DFT results

According to rVV10, monoclinic C6FCl2N3O6 (space group C2) (under 1.5 GPa) has an electron band mass of 3.39 m_e.
At the r²SCAN level, rhombohedral Ti2Si5C7 (space group R3m) ((0001) biaxial strain, ε_∥ = -2.25%, ε_⊥ = 0) shows an electron band mass of 0.53 m_e.
At the r2SCAN+rVV10 level, rhombohedral MgZnPbMnO6 (space group R3) shows an electron band mass of 0.86 m_e.
According to GGA-PBEsol, rhombohedral CsLaS2 (space group R-3m) has an electron band mass of 0.55 m_e.
At the r2SCAN+D3(BJ) level, Ga4Se3S (space group P63mc) (at 3 GPa) shows an electron band mass of 0.37 m_e.
According to GGA-PBEsol, BaSrSn2Se4 (space group P2/m) has an electron band mass of 0.21 m_e.
At the r²SCAN level, orthorhombic Cs2Cu2HfTe4 (space group C222) (remark: doubtful) shows an electron band mass of 0.69 m_e.
At the GGA-PBEsol level, triclinic KPH (space group P1) (uniaxial strain ε = +3% along [100]) shows an electron band mass of 0.50 m_e.
According to GLLB-SC, orthorhombic Li9BiSb2 (space group Immm) (-0.75% biaxial strain parallel to (001)) (remark: doubtful) has an electron band mass of 0.35 m_e.
At the GGA-PBEsol level, rhombohedral PbZn6S7 (space group R3m) (fixed CdZn6S7 cell) shows an electron band mass of 1.05 m_e.
At the GGA-PBEsol level, monoclinic In3GaAl2As6 (space group Cm) (-1.2% biaxial strain parallel to (001)) shows an electron band mass of 0.04 m_e.
At the r2SCAN+D3(BJ) level, monoclinic Ga2STe2 (space group C2/m) shows an electron band mass of 0.30 m_e.
According to r²SCAN, orthorhombic CdZn4S2Se3 (space group Imm2) (-2% biaxial strain parallel to (100)) has an electron band mass of 0.15 m_e.
According to MGGAC, orthorhombic In4AlP4Sb (space group Imm2) (under 4 GPa) has an electron band mass of 0.21 m_e.
According to TM, monoclinic Rb2SrCaAsP (space group Pm) (uniaxial strain ε = +3% along [100]) has an electron band mass of 0.25 m_e.
At the LDA level, monoclinic ordered GeS0.25Se0.75 (space group Pm) (+2% strain along [010], no Poisson relaxation) (remark: doubtful: it relaxed to a cell whose proportions differ from the given one's by over 8%) shows an electron band mass of 0.20 m_e.